Simulation summary

* WMn₂ [Fd-3m], Ti_Mn defect, 1 of 16 replaced: HSEsol density of states within about 0.4 eV of the Fermi level 0.781 states/eV per atom
* La₄AlSn₃ [Pmm2]: HSE06 density of states within about 0.4 eV of the Fermi level 0.666 states/eV per atom
* PdNi₃Ga₃Al [R3], neutral Ga_Pd defect, 32-site supercell: HISS density of states within about 0.4 eV of the Fermi level 0.145 states/eV per atom
* Hf₃N [P6₃22]: v2-sregTM (remark: doubtful: the average over energy may be far from the value at the Fermi level itself, and can even change the other way) density of states within about 0.4 eV of the Fermi level 0.499 states/eV per atom
* Cu₂GeS₃ (copper germanium sulfide) [Imm2], Sn_S defect (next to 2 Cu and 2 Ge), 1 of 15 replaced: HSE06 (remark: doubtful: the average over energy may be far from the value at the Fermi level itself, and can even change the other way) density of states within about 0.4 eV of the Fermi level 0.043 states/eV per atom
* CaYAgIn [F-43m], neutral Va_Ag defect, 32-site supercell: HSE06 density of states within about 0.4 eV of the Fermi level 0.426 states/eV per atom
* NbW₃S₅Te₃ [P3m1], Sb_Te defect (site 1 of 3), 1 of 12 replaced: HSE06 density of states within about 0.4 eV of the Fermi level 0.293 states/eV per atom
* Nb14VSn [P4/mmm]: r²SCAN+SOC density of states within about 0.4 eV of the Fermi level 1.109 states/eV per atom
* BaScB2O6 [R-3], Si substituting for B, 1 in 8: PBEsol density of states within about 0.4 eV of the Fermi level 0.420 states/eV per atom
* NiAs-type AlAs [P63/mmc]: HSE03 density of states within about 0.4 eV of the Fermi level 0.164 states/eV per atom
* Mg₆ZnAl [P-6m2], Hg_Al defect, 1 of 6 replaced: PBEsol density of states within about 0.4 eV of the Fermi level 0.367 states/eV per atom
* Nb3In [Pm-3n], Cu substituting for Nb, 1 in 24: HSE06 density of states within about 0.4 eV of the Fermi level 0.772 states/eV per atom
* BaCuO₂ (barium cuprate) [P3₁21]: r2SCAN density of states within about 0.4 eV of the Fermi level 0.518 states/eV per atom
* LaCoPdSb₂ [Cmme], Ni_Co defect, 1 of 6 replaced: r2SCAN density of states within about 0.4 eV of the Fermi level 0.465 states/eV per atom
* MnHgSe₂ [P6₃/mmc], neutral Va_Mn defect, 32-site supercell: mBEEF density of states within about 0.4 eV of the Fermi level 0.273 states/eV per atom, spin polarisation near the Fermi level 15.08 %, net spin moment of the cell 18.01 μB, largest spin moment on one atom 3.454 μB
* Mg₃Ag₂Ga₄Al₂ [P-3m1]: r²SCAN+D4 density of states within about 0.4 eV of the Fermi level 0.249 states/eV per atom
* Y₄Au₃Zn [Pmm2], neutral Va_Au defect (site 2 of 3), 32-site supercell: SOGGA density of states within about 0.4 eV of the Fermi level 0.887 states/eV per atom
* Au6In2Sn [C2/m], neutral In vacancy, 27-atom cell: PBEsol density of states within about 0.4 eV of the Fermi level 0.323 states/eV per atom
* Sc2SbSe [Pnma]: HSE06 density of states within about 0.4 eV of the Fermi level 0.384 states/eV per atom
* Pt4S5Te3 [Pm], neutral Pt vacancy (site 1 of 4), 24-atom cell: r2SCAN density of states within about 0.4 eV of the Fermi level 0.332 states/eV per atom
* Mg₁₀Ag₁₂CdPb [C2/m]: HSE12s density of states within about 0.4 eV of the Fermi level 0.254 states/eV per atom
* Ba₉SrCa₂ [P4/mmm], neutral Ca_Ba defect (site 1 of 4), 24-site supercell: WC density of states within about 0.4 eV of the Fermi level 1.140 states/eV per atom
* Mg4NiCu [P4/mcc]: r²SCAN+rVV10 density of states within about 0.4 eV of the Fermi level 0.376 states/eV per atom
* ZrTa₂MoS₈ [Pmm2], neutral Mo_Ta defect (site 2 of 2), 24-site supercell: r²SCAN-L density of states within about 0.4 eV of the Fermi level 0.404 states/eV per atom, net spin moment of the cell 0.058 μB, largest spin moment on one atom 0.013 μB
* In3AlAs4 [R-3m], neutral Al-on-In antisite (site 1 of 2), 32-atom cell: MVS density of states within about 0.4 eV of the Fermi level 0.388 states/eV per atom
* Pt₂AgSn₄ [R-3m]: PBEsol density of states within about 0.4 eV of the Fermi level 0.358 states/eV per atom
* Ca₂Pd₃AgAs₄ [P-4m2]: r²SCAN+D3(BJ)-ATM+SOC density of states within about 0.4 eV of the Fermi level 0.342 states/eV per atom
* B1 scandium monosulfide, Li_Sc defect, doped with 25% lithium: r2SCAN density of states within about 0.4 eV of the Fermi level 0.273 states/eV per atom
* FeTi2Si2 [C2/m]: LDA (remark: doubtful: the average over energy may be far from the value at the Fermi level itself, and can even change the other way) density of states within about 0.4 eV of the Fermi level 0.685 states/eV per atom
* Mo3VS5Se3 [P3m1], neutral S-on-Mo antisite (site 1 of 3), 36-atom cell: r²SCAN+D3(BJ) density of states within about 0.4 eV of the Fermi level 0.219 states/eV per atom, spin polarisation near the Fermi level -20.23 %, net spin moment of the cell 2.858 μB, largest spin moment on one atom 0.944 μB
* ordered W₀.₅Mo₁.₅N [P-4m2], neutral Va_Mo defect (site 3 of 3), 24-site supercell: rev-vdW-DF2 density of states within about 0.4 eV of the Fermi level 0.562 states/eV per atom
* Zr₃S [P1], neutral Arᵢ defect, 32-site supercell: PBEsol density of states within about 0.4 eV of the Fermi level 0.776 states/eV per atom